{"formula": "TaV6Al", "sg": "Amm2, No. 38", "xc": "r²SCAN", "states at the Fermi level [per eV per atom]": 1.05}
{"formula": "Au6ZnSb", "sg": "C2/m, No. 12", "xc": "r²SCAN", "states at the Fermi level [per eV per atom]": 0.29}
{"formula": "Sc3Hf", "sg": "Pmm2, No. 25", "xc": "r²SCAN", "states at the Fermi level [per eV per atom]": 1.18}
{"formula": "PrPdSi", "sg": "P2_1/c, No. 14", "xc": "r²SCAN", "states at the Fermi level [per eV per atom]": 0.39}
{"formula": "SmIr3B2", "sg": "P6/mmm, No. 191", "xc": "r²SCAN", "states at the Fermi level [per eV per atom]": 0.29}
{"formula": "Y3NbAl8", "sg": "R3m, No. 160", "xc": "r²SCAN", "states at the Fermi level [per eV per atom]": 0.39}
{"formula": "CaIn3", "sg": "P6_3/mmc, No. 194", "xc": "r²SCAN", "states at the Fermi level [per eV per atom]": 0.38}
{"formula": "TaCr4Al", "sg": "F-43m", "xc": "r²SCAN", "states at the Fermi level [per eV per atom]": 0.41}
{"formula": "Sc3Al5", "sg": "Pnma, No. 62", "xc": "r²SCAN", "states at the Fermi level [per eV per atom]": 0.49}
{"formula": "HfTi3Nb", "sg": "P-1, No. 2", "xc": "r²SCAN", "states at the Fermi level [per eV per atom]": 1.16}
{"formula": "ThCu4Al8", "sg": "I4/mmm, No. 139", "xc": "r²SCAN", "states at the Fermi level [per eV per atom]": 0.36}
{"formula": "Hf2CuGe2", "sg": "C2/m", "xc": "r²SCAN", "states at the Fermi level [per eV per atom]": 0.37}
{"formula": "YRh2Zn", "sg": "P4/mmm, No. 123", "xc": "r²SCAN", "states at the Fermi level [per eV per atom]": 0.38}
{"formula": "Ba2InO", "sg": "Cmcm, No. 63", "xc": "r2SCAN+rVV10", "states at the Fermi level [per eV per atom]": 0.31}
{"formula": "Nb2NiS5", "sg": "Cmcm, No. 63", "xc": "r2SCAN+rVV10", "states at the Fermi level [per eV per atom]": 0.14}
{"formula": "Mg2Ag5In2", "sg": "Amm2, No. 38", "xc": "r²SCAN", "states at the Fermi level [per eV per atom]": 0.17}
{"formula": "Mg8AgZn2", "sg": "C2/m, No. 12", "xc": "r²SCAN", "states at the Fermi level [per eV per atom]": 0.30}
{"formula": "NiV2Se6", "sg": "C2/m, No. 12", "xc": "r2SCAN+rVV10", "states at the Fermi level [per eV per atom]": 0.27}
{"formula": "AgAu5Zn3", "sg": "P6_3/mcm, No. 193", "xc": "r²SCAN", "states at the Fermi level [per eV per atom]": 0.26}
{"formula": "Sr3Ga3Al", "sg": "C2/m, No. 12", "xc": "r²SCAN", "states at the Fermi level [per eV per atom]": 0.49}
{"formula": "Tl3Ce2MnS6", "sg": "C2/m", "xc": "r2SCAN+rVV10", "states at the Fermi level [per eV per atom]": 0.93}
{"formula": "Y3Pt2Si2", "sg": "Cmcm, No. 63", "xc": "r²SCAN", "states at the Fermi level [per eV per atom]": 0.57}
{"formula": "Ba2Pd2In", "sg": "Fdd2, No. 43", "xc": "r²SCAN", "states at the Fermi level [per eV per atom]": 0.69}
{"formula": "Mg6Zn2Ga", "sg": "Immm", "xc": "r²SCAN", "states at the Fermi level [per eV per atom]": 0.33}
{"formula": "SrBiSb", "sg": "P2_1/m, No. 11", "xc": "r2SCAN+rVV10", "states at the Fermi level [per eV per atom]": 0.16}
{"formula": "SrFeNiP2", "sg": "I-4m2, No. 119", "xc": "r²SCAN", "states at the Fermi level [per eV per atom]": 0.39}
{"formula": "FeCoIr2", "sg": "I-4m2, No. 119", "xc": "r²SCAN", "states at the Fermi level [per eV per atom]": 0.88}
{"formula": "Sc2Pt9In", "sg": "P4/mmm", "xc": "r²SCAN", "states at the Fermi level [per eV per atom]": 0.73}
{"formula": "ZnZr6N3", "sg": "P2_1/m, No. 11", "xc": "r²SCAN", "states at the Fermi level [per eV per atom]": 0.44}
{"formula": "ordered Hf0.75Ti0.25", "sg": "P6_3/mmc, No. 194", "xc": "r²SCAN", "states at the Fermi level [per eV per atom]": 0.70}
{"formula": "BaSrZn5", "sg": "Pnma", "xc": "r²SCAN", "states at the Fermi level [per eV per atom]": 0.41}
{"formula": "arsenopyrite-type cobalt diantimonide", "xc": "r²SCAN", "states at the Fermi level [per eV per atom]": 0.11}